formula	space group	functional	permittivity at 633 nm (ε1)	permittivity at 633 nm (ε2)
Rh$_{2}$SiAs	No. 31	r²SCAN	16	18
Ti$_{6}$C$_{3}$ON$_{2}$	No. 12	r²SCAN	0.03	6.4
LaCuGa$_{2}$Al$_{4}$ intermetallic	No. 123	r²SCAN	1.5	22
Sc5CoAu2	Pbam	r²SCAN	0.25	18
Sc$_{5}$Cu$_{2}$Al$_{4}$ intermetallic	No. 55	r²SCAN	-0.58	22
Zr$_{5}$C$_{4}$N	No. 71	r²SCAN	6.9	12
Y$_{2}$PdPt$_{2}$ intermetallic	No. 127	r²SCAN	1.6	16
Y$_{2}$CuSb$_{4}$ (yttrium copper antimonide)	No. 115	r2SCAN+rVV10	1.3	9.5
CaLaAu$_{2}$ intermetallic	No. 38	r²SCAN	-7.1	8.4
TaRu$_{3}$Ga$_{2}$ intermetallic	No. 123	r²SCAN	16	19
YSc$_{2}$Mg intermetallic	No. 99	r²SCAN	-0.28	17
CoIn$_{4}$ intermetallic	No. 229	r²SCAN	1.1	19
La$_{5}$P$_{4}$F	No. 79	r2SCAN+rVV10	7.6	3.3
SrPdP (strontium palladium phosphide)	No. 194	r²SCAN	-1.2	11
YZrW$_{4}$ intermetallic	No. 216	r²SCAN	6.0	34
HfNbRu$_{2}$ intermetallic	No. 225	r²SCAN	13	23